Within DFT (r2SCAN), the (112) surface of NiRhSn4 [I422] (no spin) is found to have a surface energy of 0.7 J/m².
The (101) surface of CuAlTe2 [I-42d] was studied in r2SCAN+rVV10, where its surface energy equals 0.6 J/m².
A (0001)-oriented surface of rhombohedral Mg3Li2 [R-3m] was studied in DFT (r2SCAN), where its surface energy equals 0.6 J/m².
The (31-1) surface of Ag8Hg4FeGe3O16 [C2] was studied in DFT (r2SCAN), where its surface energy equals 0.5 J/m².
Within DFT (r2SCAN), a (11-23)-oriented surface of rhombohedral In4ZnP4S [R3m] (remark: may be polar) is found to have a surface energy of 0.8 J/m².
Within DFT (r2SCAN), a (100)-oriented surface of monoclinic V3Mn2O8 [C2/m] is found to have a surface energy of 0.9 J/m².
Within DFT (r2SCAN), a (130)-oriented surface of orthorhombic CuErBaS3 [Cmcm] is found to have a surface energy of 0.5 J/m².
Within DFT-LDA, the (310) surface of PbGe7 [P-43m] is found to have a surface energy of 0.9 J/m².
A (311)-oriented surface of η-Fe3Nb3N was studied in r2SCAN+rVV10, where its surface energy equals 3.1 J/m².
A (2-1-16)-oriented surface of rhombohedral MoCa3O6 [R3] was studied in r2SCAN+rVV10, where its surface energy equals 1.2 J/m².
A (011)-oriented surface of monoclinic ZnAg2SiO4 [Pc] was studied in DFT (r2SCAN), where its surface energy equals 0.7 J/m².
Within DFT (r2SCAN), the (0001) surface of Ta3Mo2 [R-3m] is found to have a surface energy of 2.9 J/m².
A (210)-oriented surface of half-Heusler hafnium nickel tin [F-43m] (no spin) was studied in r2SCAN+rVV10, where its surface energy equals 2.5 J/m².
Within DFT (r2SCAN), the (001) surface of Nd3CuGe2 [Pnma] is found to have a surface energy of 1.0 J/m².
A (10-10)-oriented surface of hexagonal Ta6Ba3Si4O26 [P-62m] was studied in DFT (r2SCAN), where its surface energy equals 1.1 J/m².
A (11-2)-oriented surface of monoclinic VSn7Zn8Ag16Te8S24 [Cm] was studied in r2SCAN+rVV10, where its surface energy equals 0.6 J/m².
A (111)-oriented surface of orthorhombic Bi3GeSe6 [Cmc21] was studied in r2SCAN+rVV10, where its surface energy equals 0.3 J/m².
A (001)-oriented surface of triclinic Sn8Ge15ReO48 [P1] was studied in DFT (r2SCAN) (remark: perhaps lowered by a distortion), where its surface energy equals 1.0 J/m².
Within DFT (r2SCAN), a (221)-oriented surface of tetragonal ZrHf2Ge2 [P4/mbm] is found to have a surface energy of 1.9 J/m².
Within r2SCAN+rVV10, the (103) surface of CuHgSe2 [I-42d] is found to have a surface energy of 0.5 J/m².
Within DFT (r2SCAN), a (111)-oriented surface of cubic Al16Co7Zr6 [Fm-3m] is found to have a surface energy of 2.0 J/m².
Within r2SCAN+rVV10, a (101)-oriented surface of tetragonal GaInHgS4 [I-4] is found to have a surface energy of 0.6 J/m².
A (100)-oriented surface of orthorhombic Rh6Mg5Ge [Immm] was studied in DFT (r2SCAN), where its surface energy equals 1.7 J/m².
Within DFT (r2SCAN), a (110)-oriented surface of orthorhombic Mg2BiO4 [P2221] is found to have a surface energy of 0.7 J/m².